crystal & space group & method & remark & mixing energy relative to Ga$_{3}$AlO$_{6}$ and In$_{3}$AlO$_{6}$ in the Cm structure [meV per atom] \\
\hline
InGa2AlO6 & Cm & r2SCAN & doubtful: the cell and its end members may not have kept one structure & -11.77 \\